Computed values

Compound & System & Functional & Remark & Result \\
\hline
α-cristobalite SiO2(101) with 4.9 single silanols per nm² & reaction O-Co(C5H5)* + N2H4 → O-Co(NHNH2)* + CpH (co-reactant's ligand exchange; following O-H* + CoCp2 → O-Co(C5H5)* + CpH; the grafted Co is bonded to one O and one OH of the surface), 1.63 nm² cell & RPBE//r2SCAN+rVV10 & not checked against measurements; its electronic state is in doubt; the reference surface isn't in its lowest form & adsorption energy before reaction (negative if bound) -0.99 eV; reaction energy (from the separated reactants to the separated products, at the best site found) 1.15 eV; reaction energy (from the separated reactants to the adsorbed products, before desorption) -0.30 eV \\
(101̄0) surface of β-Si₃N₄ terminated by NH₂ (4.5 nm⁻²) and NH (4.5 nm⁻²) & etch step (*N)3Si(NH2) + HF(g) → (*N)2SiF(NH2) + *NH (HF breaking the Si-N back bond), supercell cross-section 1.32 nm² & HSE06-D3(BJ)//r2SCAN+rVV10 & not checked against measurements & adsorption energy before reaction (negative if bound) -0.83 eV; reaction energy (from the separated reactants to the product) -0.39 eV; reaction energy (from the separated reactants to the product, at the best site found) -0.63 eV \\
Si(001)-(2×1):Cl & reaction P(SiH3)3(g) + Cl* → P(SiH3)2* + SiH3Cl(g) (exchange with a surface group; the two bonds swap partners) at a surface Si atom, slab area 2.36 nm² per cell & HSE06-D3(BJ)//r2SCAN+rVV10 with a CCSD(T) cluster correction & not checked against measurements & adsorption energy before reaction (negative if bound) -0.41 eV; reaction energy (from the separated reactants to the separated products) -0.18 eV; reaction energy (from the separated reactants to the adsorbed products, before desorption) 0.07 eV \\
hydroxylated m-HfO₂(1̄11) with 2.3 terminal OH, 2.3 bridging OH and 2.3 H₂O per nm² & reaction O-H* + Hf(NEtMe)4 → O-Hf(NEtMe)3* + HNEtMe (first ligand exchange), slab area 1.31 nm² per cell & HSE06-D3(BJ)//r2SCAN+rVV10 & not checked against measurements; includes a rearrangement of the surface; other bonds change too & adsorption energy before reaction (negative if bound) -1.64 eV \\